compound  space group  system  theory  remark  result
Sc5Bi3S  P63/mcm  -  PBEsol  -  formation energy per atom -1.0 eV atom⁻¹
K3AgAu2As2  C2/m  -  HSE06  -  modulus of rigidity (Hill average) 9.61 GPa; Young's modulus (Voigt–Reuss–Hill average) 25.39 GPa; E_mix (ref. K3Au3As2 and K3Ag3As2, both R-3m) -7.325 meV/atom; ν_H 0.321; longitudinal sound velocity v_l (polycrystalline) 2.549 km/s; isotropic aggregate V_S 1.308 km/s
TiIr2Ga  P4/mmm  vanadium on the Ti site, sublattice concentration 1/8  r2SCAN  -  D(E) averaged from about 0.4 eV below to about 0.4 eV above E_F 0.441 states/eV per atom; spin polarization around the Fermi energy 14.08 %; total spin magnetic moment of the cell 2.104 μ_B; maximum atom-resolved spin moment 1.893 μ_B
W4Mo3  C2/m  neutral W vacancy (site 2 of 2), 28-atom simulation cell  HSE06  -  D(E) averaged from about 0.4 eV below to about 0.4 eV above E_F 0.422 states/eV per atom
Ta2NbMo2S10  Cm  sheet, 1L nanosheet  r2SCAN  -  D(E) averaged from about 0.2 eV below to about 0.2 eV above E_F 0.369 states/eV per atom
Ca8AuBi5  I-4  neutral Ca antisite on the Bi site (site 2 of 2), 28-atom simulation cell  r2SCAN  -  maximum atom-resolved spin moment 0.078 μ_B
IrRhCoAl3  P4mm  (110) surface, 6.2 Å film  LDA  doubtful  magnetic moment per atom 0.0 μ_B/atom
LaInF6  Fm-3m  neutral H interstitial, 32-atom simulation cell, with respect to the elemental phases  LDA  doubtful: it includes the strain energy of another functional's geometry  ΔE_f 2.3 eV
TiNb10  C2/m  Ta on the Nb site (site 1 of 5), sublattice concentration 1/30  r2SCAN  -  D(E) averaged from about 0.4 eV below to about 0.4 eV above E_F 1.406 states/eV per atom
Zr2MnRh  P4/mmm  -  r2SCAN  without LO-TO splitting  top zone-centre optical mode 270 cm⁻¹
ScHf3Al8  P3m1  neutral N interstitial, 36-atom simulation cell  HSE06  -  D(E) averaged from about 0.4 eV below to about 0.4 eV above E_F 0.277 states/eV per atom
CdZn2SeTe2  C222  neutral Li interstitial, 24-atom simulation cell  r2SCAN  -  largest displacement magnitude among host-lattice atoms 1.315 Å